triclinic MgIn₂SeSTe₂ (No. 1), P1 atomic arrangement with 50% mixed pairs by PBEsol => energy relative to the P1 order with 67% unlike pairs 14.98 meV/atom
triclinic Ag₂Al₂S₂TeSe (No. 1), P1 atomic arrangement with 50% mixed pairs by r2SCAN0 (remark: doubtful: it includes the strain energy of another functional's geometry) => energy relative to the P1 order with 67% unlike pairs 193.2 meV/atom